HSE06+D3(BJ) gives interstitial O near the interface of amorphous HfO2 on monolayer MoS2 (3.7 Å into the amorphous HfO2 from interface 2, bonded to 1 Hf + 1 O at charge +1, bonded to 3 Hf at charge -2) (remark: one site in one model; one charge is only metastable; the glass itself may hold the carrier; the defect moves or rebonds away from this site; its depth differs with its charge; this method missed its lab check) a (+1/0) charge transition level above the VBM of monolayer MoS2 of -0.26 eV, an adiabatic (+1/0) trap level below the monolayer MoS2 conduction band of 2.38 eV, an ε(+1/0) − E_VBM, a-HfO2 of 0.60 eV and an E_CBM(a-HfO2) − ε(+1/0) of 4.95 eV.